Calculated properties

When Ba2PtCuAl4 (space group Amm2) is calculated with DFT (LDA), the formation enthalpy is -0.53 eV/atom.
We ran DFT (r2SCAN) on stannite Ag2ZnGeS4 and found that its hole eff. mass (directional harmonic avg.) is 0.399 m₀.
We ran evGW0@PBEsol on LiIrS2 (space group P-3m1) and found that its theoretical electronic band gap is 1.84 eV.
We ran DFT (r2SCAN) on Nb2WCo4Ni (space group Pmmm) and found that its average volume per atom is 12.6 Å³ per atom.